Calculated properties

When RbTlSe (space group R3m) (at the lattice parameters of RbTlS) is calculated with MS0, the computed energy gap is 1.63 eV.